First-principles data

trigonal Ba3SrRh2O9 [P-3m1, #164]; PBEsol; DOS within ~0.4 eV of EF: 0.486 states/eV per atom; spin polarization ratio near the Fermi energy: -34.60 %; largest local spin magnetic moment μ_spin: 1.048 Bohr magnetons